Computed values

Within PBEsol on HSE06 geometries, B on N's site in h-BN (P63/mmc) (at the measured lattice, charge -1, spin 1/2, about C3v symmetry, nucleus: B with 3 N at 1.45 Å, 2.87 Å from the atom with the most spin) is found to have an isotropic ¹¹B hyperfine coupling constant of -0.93 MHz, a dipolar hyperfine coupling T of ¹¹B (A∥ = a_iso + 2T) of 0.88 MHz, a C_Q(¹¹B) of 3.47 MHz and a site spin magnetisation (Voronoi-cell integration) of 0.021 electrons.